When Hf2Ti7VN10 (Pm, monoclinic) (ISPIN = 1) is calculated with r²SCAN, the ΔEf is -1.84 eV/atom. We ran HSE06+D3 on Pb2SnO4 (Pbam, orthorhombic) and found that its total magnetic moment per atom is 0.00 μB/atom. We ran r²SCAN+rVV10 on TlGeCl3 (R3m, rhombohedral) and found that its mass per unit volume is 4.28 g/cm3 and its cohesive energy per atom is 3.12 eV/atom. When Föppl-structure Li2O2 is calculated with r²SCAN, the shear modulus is 57 GPa and the elastic modulus is 139 GPa. We ran r²SCAN on Li4Zn3S5 (I-4m2, tetragonal) and found that its bulk modulus B is 61 GPa. We ran r²SCAN with spin-orbit coupling on BiInF8 (P-1, triclinic) and found that its r2SCAN Rashba fraction of the CBM spin texture is 0.00 % and its valley splitting Δv of the valence band edge at the r²SCAN level is 0.000 meV. We ran r²SCAN+rVV10 on Na3VSe4 (I-42d, tetragonal) and found that its bulk modulus B is 27 GPa. When CsCo3In4 (R-3m) is calculated with r²SCAN+rVV10, the calculated band gap is 0.00 eV. We ran r²SCAN on the (131) surface of KY2CuS4 (Cmcm, orthorhombic) and found that its E_surf is 0.62 J/m². When Ca2ZnGaAsO3 (P4/nmm, tetragonal) is calculated with r²SCAN, the average volume per atom is 14.4 Å3/atom. When Ca2Ru2Al2B (I4/mmm, tetragonal) is calculated with r²SCAN, the total magnetic moment per atom is 0.00 μB/atom. We ran r²SCAN on Gd2Zr2O7 (Pmm2, orthorhombic) (remark: the magnetic order is undecided) and found that its largest atomic magnetic moment is 6.85 μ_B, its saturation magnetic polarisation Js is 0.00 T and its energy by which FM order is favored over the best competing order is -2.4 meV per magnetic atom.